Calculated properties

Crystal, Space group, Case, Method, Remark, Result, experiment
rocksalt vanadium mononitride, "Fm3̄m, no. 225", -, RPA@r²SCAN, -, enthalpy of formation -1.0 eV per atom, formation enthalpy -218 kJ/mol (face centred cubic)
TaNbN₂, "Pmma, no. 51", "SL with (m, n) = (3, 3)", PET-OMat-S (machine-learned potential), -, atomic volume 11 A^3/atom, -
Sr₂Au, "Fm3̄m, no. 225", -, r2SCAN, -, N(E) within ~0.4 eV of EF 0.961 states/eV per atom, -
BaCa₂Mg, "P4mm, no. 99", -, HSE06, -, bulk modulus K 16 GPa, -
uranium oxytelluride, "P4/nmm, no. 129", -, PBEsol+SOC, -, highest spin moment of any atom 1.587 μB; maximum absolute site-resolved orbital moment m_orb 2.007 μB, "ordered moment 2 μB (PbFCl type, for U)"
Sr₄CuAuBi₂, "P4/nmm, no. 129", "SL with (m, n) = (2, 2)", r2SCAN, -, harmonic average of the effective mass of holes over crystal directions 0.123 m0, -
Hf₂OsIn₃, "P6₃/mmc, no. 194", -, HSE06, -, calculated E_gap 0.0 eV, -
Ir₃Ni₂, "R3̄m, no. 166", -, r2SCAN, doubtful: two programs disagree under PBEsol, net magnetization 0.3 Bohr magnetons per atom, -
CoNiPt₂, "Pmmm, no. 47", "SL with (m, n) = (1, 1)", LDA, -, calculated E_gap 0.0 eV, -
Mg₄PdPtCu₆, "R3̄m, no. 166", "SL with (m, n) = (1, 1)", LDA, -, N(E) within ~0.4 eV of EF 0.318 states/eV per atom, -
Mn₂SSe₂, -, "freestanding sheet, bilayer, 0° twist, Se atop Se", r²SCAN+rVV10, -, N(E) within ~0.2 eV of EF 0.264 states/eV per atom; spin polarisation in the vicinity of the Fermi level 99.99 %; highest spin moment of any atom 4.017 μB; interlayer binding energy of the bilayer 0.241 J m-2, -
Co2NiAl, Fm-3m, -, LDA, -, calculated E_gap 0.0 eV, -